Calculated properties

H2O adsorbed on fluorinated MgO(111), with 13.1 bridging F per nm² (molecular adsorption, coverage 1.09 nm⁻²) was studied in r2SCAN+rVV10, where its deformation energy of the substrate equals 0.02 eV, its ΔE_def of the adsorbate equals 0.00 eV, its adsorbate-slab interaction energy, excluding deformation energies equals -0.16 eV, its Ec^nl contribution to E_ads equals -0.07 eV, its change in zero-point energy upon adsorption equals 0.04 eV and its maximum harmonic frequency of the adsorbate equals 3902 cm^-1.
Within ωB97M-V//ωB97X-D3(BJ), the gas-phase dissociative ionization e⁻ + Sn(CF3) → Sn + CF3⁺ + 2 e⁻ (remark: not checked against measurements; an atom's spin-orbit lowering may be too small) is found to have a reaction threshold energy from thermochemistry at 0 K of 11.28 eV.
The reaction [C4H9S]* + TaCl5 → Cl* + [C4H9S]TaCl4 at a full inhibitor layer of butanethiol (bound by BuSH → C4H9S* + ½ H2; 5.9 per nm²) on Mo (110), bare (slab cell with a surface area of 1.54 nm²) was studied in r2SCAN+rVV10 (remark: not checked against measurements), where its reaction energy to the adsorbed products, relative to the separated reactants equals 0.96 eV.
CH3N(C)CH2 adsorbed on Ru(0001) was studied in rev-vdW-DF2, where its shortest C–Ru bond length between adsorbate and surface equals 1.98 Å, its shortest N–Ru bond length between adsorbate and surface equals 2.17 Å, its longest C-N bond length in the adsorbate equals 1.49 Å and its C-H bond length of the adsorbed species equals 1.10 Å.